| compound | system | theory | remark | initial-state contribution to the Ga 1s binding energy shift from the average over Ga atoms in the defect-free film [eV] | initial-state ΔBE(Ga 1s) vs. the same atom without the defect [eV] |
|---|---|---|---|---|---|
| a-InGaZnO₄ at a low density of 5.24 g/cm³ | Ga atom (bonded to 4 O; 2.54 Å from the defect) at interstitial H (charge -1; as a hydroxyl; nearest metals Ga at 2.5 Å, In at 2.8 Å, Zn at 3.1 Å, Ga at 3.2 Å and Zn at 5.4 Å) | DFT (r2SCAN) | not checked against measurements; a learned potential made the glass; it may ionize in a larger cell; metals trap two of the electrons, and in HSE06 such forms are almost never as stable as charge +1; includes a lasting rearrangement of the glass; without the cell's charged background, about 0.2 eV higher per unit of positive charge; with the core hole its sign may differ | 0.67 | 0.39 |